| compound | space group | case | theory | remark | result |
|---|---|---|---|---|---|
| tetragonal NiSn<sub>4</sub> intermetallic | #139 | +2.4% biaxial strain in the (001) plane, other dimensions held | DFT (r2SCAN) | - | lowest optical phonon at the zone centre (negative if imaginary) 20.34 cm⁻¹ |
| orthorhombic scandium indium nitride (ScIn<sub>2</sub>N<sub>3</sub>) | #36 | - | DFT-PBEsol | - | lowest optical phonon at the zone centre (negative if imaginary) 70.37 cm⁻¹ |
| monoclinic Sr<sub>6</sub>Ag<sub>3</sub>AlSn<sub>2</sub> intermetallic | #5 | +2% uniaxial strain along [001] | SevenNet-0 (machine-learned potential) | - | lowest optical phonon at the zone centre (negative if imaginary) 45.75 cm⁻¹ |
| trigonal Al5 As3 Ga1 P3 | #156 | - | DFT (r2SCAN) | - | lowest optical phonon at the zone centre (negative if imaginary) 48.45 cm⁻¹; mean lattice thermal conductivity at 300 K 43.45 W/(m K); lattice thermal conductivity across the c axis at 300 K 52.98 W/(m K); mean lattice thermal conductivity at 300 K with a single isotope of each element 43.82 W/(m K) |
| tetragonal H2 Sr2 Te1 | #139 | - | DFT (r2SCAN) | - | lowest optical phonon at the zone centre (negative if imaginary) 88.57 cm⁻¹; mean electronic relative permittivity 5.132; long-wavelength refractive index (mean over directions) 2.265; birefringence (extraordinary less ordinary index) -0.025 |
| Mg3MoP4 | Pmn21 | +1% uniaxial strain along [100] | DFT (r2SCAN) | - | lowest optical phonon at the zone centre (negative if imaginary) 63.65 cm⁻¹ |
| rhombohedral lanthanum indium sulfide (LaInS<sub>2</sub>) | #166 | - | hybrid DFT (HSE06) | - | lowest optical phonon at the zone centre (negative if imaginary) 39.39 cm⁻¹ |
| tetragonal lanthanum magnesium zinc nitride (La<sub>2</sub>MgZnN) | #123 | at 4.5 GPa | HISS | - | lowest optical phonon at the zone centre (negative if imaginary) -71.27 cm⁻¹ |
| tetragonal AgGaSn<sub>2</sub> intermetallic | #123 | - | PET-MAD-S 1.6 (machine-learned potential) | - | lowest optical phonon at the zone centre (negative if imaginary) 30.93 cm⁻¹ |
| rhombohedral Ca1 Cl1 Mg1 P1 | #166 | - | HSE06+D3 | - | lowest optical phonon at the zone centre (negative if imaginary) 69.98 cm⁻¹ |
| tetragonal Ge3 Nb4 Si1 Zr4 | #107 | - | DFT (r2SCAN) | - | lowest optical phonon at the zone centre (negative if imaginary) 88.14 cm⁻¹ |
| CdLaYAl | F-43m | - | HISS | - | lowest optical phonon at the zone centre (negative if imaginary) 106.9 cm⁻¹ |
| rhombohedral strontium mercury oxide (Sr<sub>2</sub>HgO<sub>3</sub>) | #166 | - | DFT (r2SCAN) | - | lowest optical phonon at the zone centre (negative if imaginary) 74.92 cm⁻¹; mean lattice thermal conductivity at 300 K 6.071 W/(m K); lattice thermal conductivity across the c axis at 300 K 5.410 W/(m K); lattice thermal conductivity along the c axis at 300 K 7.392 W/(m K); mean lattice thermal conductivity at 300 K with a single isotope of each element 6.111 W/(m K) |
| rhombohedral potassium thallium iodide (KTlI<sub>2</sub>) | #160 | on the lattice of RbTlI2 | DFT-PBEsol | - | lowest optical phonon at the zone centre (negative if imaginary) 36.54 cm⁻¹; mean electronic relative permittivity 3.971; long-wavelength refractive index (mean over directions) 1.993; birefringence (extraordinary less ordinary index) -0.028 |
| TiPtPdZn | I-4m2 | - | PET-OMat-S (machine-learned potential) | - | lowest optical phonon at the zone centre (negative if imaginary) 104.2 cm⁻¹ |
| hexagonal niobium molybdenum selenide (NbMo<sub>3</sub>Se<sub>8</sub>) | #187 | - | rVV10 | - | lowest optical phonon at the zone centre (negative if imaginary) 15.80 cm⁻¹ |
| ZrNbMoRu | F-43m | - | DFT-PBEsol | - | lowest optical phonon at the zone centre (negative if imaginary) 188.4 cm⁻¹; electron-phonon coupling constant λ 0.447; electrons' mean free path at 300 K 6.618 nm |
| trigonal ordered ZnS<sub>0.5</sub>Te<sub>0.5</sub> | #156 | +2.4% biaxial strain in the (11-20) plane | DFT-PBEsol | - | lowest optical phonon at the zone centre (negative if imaginary) 28.68 cm⁻¹ |
| tetragonal zirconium platinum gallium antimonide (Zr<sub>2</sub>Pt<sub>2</sub>GaSb) | #122 | at 2 GPa | hybrid DFT (HSE06) | - | lowest optical phonon at the zone centre (negative if imaginary) 104.5 cm⁻¹ |
| BaSi2 | P4332 | - | SG4 | - | lowest optical phonon at the zone centre (negative if imaginary) 56.18 cm⁻¹ |
| AgSn2 | Fm-3m | -1.6% biaxial strain in the (111) plane | PET-OMAD-S (machine-learned potential) | - | lowest optical phonon at the zone centre (negative if imaginary) 89.28 cm⁻¹ |
| skippenite (Bi2Se2Te) | R-3m | +1.5% biaxial strain in the (0001) plane | r2SCAN+D3(BJ) | - | lowest optical phonon at the zone centre (negative if imaginary) 41.39 cm⁻¹ |
| cubic PtNiAl<sub>2</sub> intermetallic | #225 | - | SevenNet-0 (machine-learned potential) | - | lowest optical phonon at the zone centre (negative if imaginary) 10.86 cm⁻¹ |
| orthorhombic RhCu<sub>2</sub>Al<sub>4</sub> intermetallic | #65 | - | PET-OMat-S (machine-learned potential) | - | lowest optical phonon at the zone centre (negative if imaginary) 96.75 cm⁻¹ |
| tetragonal Ba2 I2 Mg1 S2 | #139 | - | DFT-PBEsol | - | lowest optical phonon at the zone centre (negative if imaginary) 52.05 cm⁻¹; mean electronic relative permittivity 4.973; long-wavelength refractive index (mean over directions) 2.230; birefringence (extraordinary less ordinary index) 0.026 |
| monoclinic ZrTiTa<sub>4</sub>Mo<sub>6</sub> intermetallic | #12 | at 2.5 GPa | DFT-PBEsol | - | lowest optical phonon at the zone centre (negative if imaginary) 109.9 cm⁻¹ |
| TaMo5 | P2/m | +2% uniaxial strain along [100] | DFT-PBEsol | doubtful: it relaxed to a cell whose proportions differ from the given one's by over 8% | lowest optical phonon at the zone centre (negative if imaginary) 159.4 cm⁻¹ |
| tetragonal Al1 Li1 Se4 Si1 | #82 | - | PET-OMat-S (machine-learned potential) | - | lowest optical phonon at the zone centre (negative if imaginary) 72.33 cm⁻¹ |
| cubic As1 Cu3 S4 | #215 | +2.4% biaxial strain in the (001) plane | DFT (r2SCAN) | doubtful | lowest optical phonon at the zone centre (negative if imaginary) 78.81 cm⁻¹ |
| orthorhombic tin telluride (SnTe) | #62 | - | DFT-PBEsol | - | lowest optical phonon at the zone centre (negative if imaginary) 29.32 cm⁻¹ |
| tetragonal Ru<sub>3</sub>ZnGa<sub>2</sub> intermetallic | #123 | - | PET-OMat-S (machine-learned potential) | - | lowest optical phonon at the zone centre (negative if imaginary) 103.1 cm⁻¹ |
| rhombohedral Sc<sub>2</sub>Pd<sub>3</sub>Pt intermetallic | #166 | on the lattice of Sc2Co3Pt | hybrid DFT (HSE06) | - | lowest optical phonon at the zone centre (negative if imaginary) -115.3 cm⁻¹ |